Computed values

AgMgPO4 [P-1] was studied in r2SCAN shifted to the HSE06 gap, where its refractive index at 589 nm at 18° to the c axis equals 1.76, its refractive index at 589 nm in a direction 35° from the b axis equals 1.77 and its refractive index for 589 nm light polarised at an angle of 10° to the a-axis equals 1.79.
Rb2BaUTe4 [P2/m] was studied in hybrid DFT (HSE06), where its calculated minimum direct energy gap equals 1.85 eV.
Within r2SCAN+rVV10, FrHgPo [#71] is found to have a m<sub>e</sub>* along c of 0.053 mₑ, a m<sub>e</sub>*[100] of 0.12 mₑ and an electron effective mass m<sub>e</sub>* along the b direction of 20 mₑ.
NbMnRuGe [F-43m] was studied in DFT (r2SCAN), where its CIELAB lightness equals 82, its redness (a*) equals -4, its b* coordinate in CIELAB colour space equals 6 and its colour coordinate C* (CIELAB) equals 7.
Within r2SCAN+rVV10, RbPaTe<sub>3</sub> [#194] is found to have a bulk modulus of 16.8 GPa.
Within r2SCAN+rVV10, Cs3Pb2CeSe6 [#12] is found to have an EFG V<sub>zz</sub> (Pb) of -0.91 ×10²¹ V/m² and an electric field gradient asymmetry η at the lead nucleus of 0.11.
Within DFT (r2SCAN), Sr<sub>2</sub>Zn<sub>3</sub>GaGe<sub>4</sub> [#115] is found to have a V/N of 20.6 Å³ per atom.
C<sub>18</sub>H<sub>16</sub>N<sub>4</sub>Pt [#15] was studied in r2SCAN+rVV10, where its density-of-states mass of conduction electrons equals 6.6 mₑ, its effective DOS N<sub>c</sub> (T = 300 K) equals 4.2e+20 cm⁻³, its ΔE to next CB equals 0.00 eV, its valence-band hole effective mass equals 3.8 mₑ, its hole density-of-states effective mass equals 6.6 mₑ and its effective density of states in the valence band at room temperature equals 4.3e+20 cm⁻³.
Cs<sub>4</sub>CuSb<sub>2</sub>Cl<sub>12</sub> layered double perovskite was studied in r2SCAN+rVV10, where its formation energy relative to the convex hull equals 0.0 meV per atom, its cohesive energy per atom equals 3.17 eV atom⁻¹, its ρ<sub>calc</sub> equals 3.72 g/cm³ and its formation enthalpy with spin-orbit coupling equals -1.662 eV atom⁻¹.
NaSn<sub>2</sub>VBr<sub>8</sub> [#10] was studied in r2SCAN+U+rVV10 shifted to the HSE06 gap, where its n<sub>∞</sub> equals 2.21, its high-frequency dielectric constant ε<sub>∞</sub> equals 4.87, its refractive index at a wavelength of 589 nm equals 2.34, its Δn (long-wavelength limit) equals 0.139, its 589 nm birefringence equals 0.197 and its absorption threshold for vertical transitions at α = 1 μm⁻¹ equals 1.88 eV.
Ba<sub>3</sub>LaPt<sub>2</sub>O<sub>9</sub> [#15] was studied in DFT (r2SCAN), where its size of the spin moment per platinum atom with spin-orbit interaction included equals 0.11 Bohr magnetons and its total spin mag. moment incl. SO coupling equals 0.64 μB per formula unit.
Within DFT (r2SCAN), La<sub>2</sub>AuSi [#11] is found to have a plasma frequency of 2.55 eV, a root-mean-square Fermi velocity of 2.47 ×10⁵ m/s, a ρλ of 20.4 ×10⁻¹⁶ Ω m², an ω<sub>p</sub>,min of 2.28 eV, a maximum plasma frequency of 2.78 eV and a ρλ product along the best axis of 18.1 ×10⁻¹⁶ Ω m².
Within DFT (r2SCAN), VRuRhPt [Pmmm] is found to have a V 3d partial density of states at the Fermi level per eV per V atom of 0.48, a Ru 4d partial density of states at the Fermi level per eV per Ru atom of 0.60, a Rh 4d partial density of states at the Fermi level per eV per Rh atom of 0.44 and a Pt 5d partial density of states at the Fermi level per eV per Pt atom of 0.24.
Within DFT (r2SCAN), Ag<sub>4</sub>Zn<sub>3</sub>Ga [#123] is found to have a 400–700 nm absorption cross section per volume of a sphere in water in the small-particle limit of 14 μm²/μm³ and a 700–1350 nm absorption cross section per volume of a sphere in water in the small-particle limit of 2.4 μm²/μm³.
Within DFT (r2SCAN), Mg<sub>2</sub>BN<sub>2</sub>Br [#15] is found to have an energy spacing of the two uppermost valence bands of 0.27 eV.
Within DFT (r2SCAN), Ag<sub>4</sub>Zn<sub>4</sub>Al [#139] is found to have an ε″ (interband, 3 eV) of 9.2 and an ε″ (interband, 5 eV) of 2.8.
KBaVCl<sub>6</sub> [#163] was studied in r2SCAN+U+rVV10, where its number of electrons in occupied 3p states per K atom equals 6.0, its mean energy of the filled potassium 3p states measured from the valence band edge equals -12.03 eV, its number of electrons in occupied 5p states per Ba atom equals 6.0, its mean energy of the filled barium 5p states measured from the valence band edge equals -11.42 eV, its number of electrons in occupied 3d states per V atom equals 3.4 and its mean energy of the filled vanadium 3d states measured from the valence band edge equals -1.77 eV.
Within DFT (r2SCAN), ZrH<sub>2</sub>S [#59] is found to have a V/N of 11.0 Å³ per atom.
Mg<sub>2</sub>RhPt [#225] was studied in DFT (r2SCAN), where its intensity reflection coefficient at 450 nm equals 51 %, its intensity reflection coefficient at 550 nm equals 65 %, its intensity reflection coefficient at 633 nm equals 66 % and its intensity reflection coefficient at 650 nm equals 66 %.
RhTi2Se4 [C2/m] was studied in DFT (r2SCAN), where its CIELAB lightness equals 69, its redness (a*) equals 6, its b* coordinate in CIELAB colour space equals 1 and its colour coordinate C* (CIELAB) equals 6.
Ba<sub>3</sub>SiO<sub>3</sub>(PO<sub>4</sub>)(OH) [#5] was studied in hybrid DFT (HSE06), where its calculated band-gap energy equals 6.85 eV.
Sr3Ca2Sb3 [P63/mcm] was studied in r2SCAN+rVV10, where its V/N equals 33.6 Å³ per atom.
Sn<sub>3</sub>As<sub>2</sub>Se<sub>6</sub> [#147] was studied in r2SCAN+rVV10, where its V/N equals 27.8 Å³ per atom.
C10H10Cl2Cr2N2O6 [P21/c] was studied in hybrid DFT (HSE06), where its calculated band-gap energy equals 3.89 eV.